r2SCAN with HSE06 band edges predicts that an YB2/Si(111) Schottky contact (remark: this method failed its lab check) has an electron injection barrier of 0.40 eV and a hole injection barrier of 0.72 eV.
r2SCAN+rVV10 with HSE06 band edges predicts that monolayer α-In2Se3 (tetrahedral In down) on Mo(100) (remark: the sheet didn't stay whole; this method failed a lab check: a barrier's change between two contacts, against spectra) has an electron injection barrier of 0.429 eV and a hole injection barrier of 1.109 eV.